{"compound": "Os(0001) in contact with Mo₂N(001) (anti-anatase structure)", "method": "r2SCAN+rVV10", "contact angle [degrees]": 80.2, "equilibrium interfacial distance d_0 [Å]": 2.20}
{"compound": "Cr(110) on HfSiO4(100) (zircon structure)", "method": "r2SCAN+rVV10", "remark": "this method failed a lab check: a work of adhesion's change between two substrates", "contact angle [degrees]": 123}